According to PBEsol (partly with r²SCAN force constants) + T-matrix and Boltzmann transport, La on Si's site in 3C-SiC (space group F-43m) (neutral, 1 unpaired electron, 1e20 defects/cm³) (remark: the same calculation in r2SCAN missed its lab check; leaves out scattering by the defect's spin or reorientation; from a small supercell, whose images affect the defect strongly; sensitive to a small gap between the defect's levels) has an average rate of phonon scattering by defects at 2 THz from bond-stiffness changes alone of 7.1 ns⁻¹, an average rate of phonon scattering by defects at 3 THz from bond-stiffness changes alone of 730 ns⁻¹, an average rate of phonon scattering by defects at 4 THz from bond-stiffness changes alone of 81 ns⁻¹, an average rate of phonon scattering by defects at 6 THz from bond-stiffness changes alone of 140 ns⁻¹, an average rate of phonon scattering by defects at 8 THz from bond-stiffness changes alone of 130 ns⁻¹ and an average rate of phonon scattering by defects at 12 THz from bond-stiffness changes alone of 61 ns⁻¹.